With r2SCAN on HSE06 geometries, we obtain for a W–Mg defect pair ($\mathrm{W_{Hf}}$–$\mathrm{Mg_{Hf}}$) in monoclinic HfO$_{2}$ (P2$_{1}$/c) (charge -1, spin 1/2, about C1 symmetry, nucleus: O with 1 W at 1.93 Å and 2 Hf at 2.13 to 2.17 Å, 1.93 Å from the atom with the most spin) (remark: in a test radical the isotropic part was over 25% off the all-electron value) an isotropic ¹⁷O hyperfine coupling a of -0.79 MHz and an axial ¹⁷O hyperfine coupling b (A∥ = a + 2b) of -5.29 MHz.
With HSE06 on r2SCAN geometries, we obtain for the 108 O atoms in amorphous InGaO_x (In/Ga = 1/1) (defect-free, quenched sample 7) (remark: such values missed their lab check; a learned potential made the glass) a mean size of the quadrupole coupling C_Q of ¹⁷O (over all) of 4.56 MHz, a mean size of the quadrupole coupling C_Q of ¹⁷O (over the 79 bonded to 3 metals) of 5.20 MHz and a mean size of the quadrupole coupling C_Q of ¹⁷O (over the 29 bonded to 4 metals) of 2.79 MHz.
Calculations on the reaction SiH2(g) + CH3* → CH2(SiH3)* (insertion in a surface bond) at a surface Si atom on otherwise H-capped (11$\bar{2}$0) surface of the 4H polytype of SiC (a neighbouring C bears H, 1.07 nm² cell) with r2SCAN+rVV10 (remark: its k-points omit Γ, so the gap may be too wide) yield a highest occupied level of the slab (before the step, relative to vacuum) of -5.49 eV and a lowest unoccupied level of the slab (before the step, relative to vacuum) of -1.54 eV.
Calculations on the band of the antisymmetric Si-Cl stretch of Cl bonded to Si (one mode per cell) at the reacting site before the step O-H* + O-Si(nPr)Cl2* → (O)2Si(nPr)Cl* + HCl (earlier: Si(nPr)Cl3 binds at O-H and loses Cl as HCl) on amorphous SiO2 with 4.1 OH per nm² (1.5 nm² cell) with PBEsol (remark: not checked against measurements; one small patch, and a learned potential made the glass) yield an infrared intensity (per cell, field normal to the surface) of 6.1 km/mol.